DFT results

Cd2MgZn3O6 (P1) by DFT-r2SCAN => theoretical density 5.646 g/cc, average nearest-neighbor distance 2.003 Å, a 5.813 Å, b-axis lattice constant 5.817 Å, cell length c 6.376 Å, mean interatomic distance between zinc and its 4 nearest neighbouring atoms 1.996 Å
Al<sub>2</sub>Sc<sub>2</sub>YN<sub>5</sub> (Immm) by DFT-PBEsol => theoretical density 4.611 g/cc, average nearest-neighbor distance 2.133 Å, a 3.104 Å, b-axis lattice constant 4.514 Å, cell length c 15.56 Å, mean interatomic distance between scandium and its 6 nearest neighbouring atoms 2.221 Å